Computed values

Q: What does PBEsol give for Au substituting for Pt (next to 11 Fe and 1 Mn) in MnFe8Pt3 [P2/m] (1 in 6) (remark: not the ground state)?
A: The density of states N(E) averaged over approximately E$_F$ ± 0.4 eV is 1.149 states/eV per atom, the near-E$_F$ spin polarization is -24.05 %, the total magnetization of the cell is 49.74 μB and the largest atomic spin magnetic moment is 3.122 μB.

Q: What does r2SCAN give for a CaAs$_2$(010) slab [Pnma] (film thickness 9.4 Å)?
A: The calculated E$_g$^dir is 1.046 eV.

Task: estimate the HSE06 result for P substituting for Te in Pt2Te [P63/mmc] (1 in 8).
Answer: substitutional energy 0.0 eV

Task: estimate the PBEsol result for Ca$_{10}$InHg$_5$ [Cmme] (two solute atoms far from each other).
Answer: density of states N(E) averaged over approximately E$_F$ ± 0.4 eV 0.914 states/eV per atom and pair association energy (negative favors association) -0.013 eV